| Compound | Symmetry | Theory | Calculated band gap [eV] |
|---|---|---|---|
| Zr2BN | Cmcm | HSE06 hybrid DFT | 0.0 |